Computed values

Crystal	Case	Method	Result
transition state of the gas-phase abstraction Rh(EtCp)(cod) + OH → Rh(cyclo[C(CH2CH2)CHCHCHCH])(cod) + H2O	doublet path; cod: 1,5-cyclooctadiene	ωB97X-D3(BJ)	C-H distance (breaking bond) 1.20 Å; C-H Mayer bond order (breaking bond) 0.71; O-H distance (forming bond) 1.36 Å; O-H Mayer bond order (forming bond) 0.36
transition state of the gas-phase abstraction Rh(MeCp)(chd) + OH → Rh(cyclo[CH2CHCHCHCHCH])(MeCp) + H2O	doublet path; chd: 1,3-cyclohexadiene	ωB97X-D3(BJ)	C-H distance (breaking bond) 1.37 Å; C-H Mayer bond order (breaking bond) 0.51; O-H distance (forming bond) 1.23 Å; O-H Mayer bond order (forming bond) 0.45
pre-abstraction complex for Hf(CH3O)4 + Cl → Hf(CH3O)3(HCHO) + HCl (gas phase)	calculated as a doublet	ωB97X-D3(BJ)	C-H distance (bond that the reaction breaks) 1.11 Å; C-H Mayer bond order (bond that the reaction breaks) 0.89; Cl-H distance (bond that the reaction forms) 3.00 Å; Cl-H Mayer bond order (bond that the reaction forms) 0.00
gas-phase abstraction Rh(EtCp)(CO)2 + Cl → Rh(cyclo[C(CH2CH2)CHCHCHCH])(CO)2 + HCl	-	ωB97X-D3(BJ)	C-H distance (reacting bond in the first reactant) 1.10 Å; C-H Mayer bond order (reacting bond in the first reactant) 0.97; Hirshfeld charge on the Rh in the first reactant 0.21 e; Hirshfeld charge on the C at the reaction site in the first reactant -0.12 e